DFT results

crystal & space group & case & method & result \\
\hline
neptunium(IV) bromide (NpBr4) & #141 & +2.25% (100) biaxial strain, out-of-plane dimension fixed & PBEsol & magnetic moment per atom 0.60 μ_B/atom \\
CrCdO6I & #163 & spins antiparallel between neighbouring (0001) planes & PBEsol & magnetic moment per atom 0.00 μ_B/atom \\
Ba6TiO8 & #225 & - & r2SCAN & formation energy per atom -2.93 eV atom⁻¹ \\
TiNbMoAl2 & #2 & - & r2SCAN & a 5.293 Å; unit-cell parameter b 5.299 Å; unit-cell edge length c 6.906 Å; ρ_calc 5.987 g cm⁻³; average nearest-neighbor distance ⟨d_NN⟩ 2.657 Å; minimum distance from Al to its nearest neighbors 2.617 Å \\